At the GW (G0W0@PBEsol) level, TiCo (space group No. 221) (under uniaxial strain of -3.6% in the [111] direction) shows a calculated band gap of 0.0 eV. Experimentally, unstrained TiCo (Pm-3m) has a band gap of 0 eV (a metal, no gap).